Compound; Space group; System; Method; Remark; Result
diamond cubic Si; Fd-3m; Au on Si's site next to Sn on Si's site, net spin 1 μB at charge 0 and 0 μB at charge -1; DFT-HSE06; such energies were too low in their lab check; "vertical transition energy for radiative electron capture, initial charge state 0 0.24 eV; vertical excitation energy from the defect level to the CBM, initial charge state -1 0.52 eV; vertical optical emission energy, defect to valence band, charge -1 before capture 0.62 eV; E_abs for hole photoemission to the valence band from q = 0 (vertical) 0.89 eV"
GaAs; F-43m; Cd on Ga's site at the As core of the 30° Shockley partial, Burgers vector 1/6⟨112⟩, line along ⟨110⟩, glide plane (111), core structure: glide set, with its core atoms paired along the line, one defect per 16.0 Å of line; HSE06 on r2SCAN geometries; "the same calculation in r2SCAN missed its lab check in Si; includes the potential of a charged line, which depends on the cell"; segregation energy to the dislocation for charge state -1, sign chosen so that positive means attraction 0.57 eV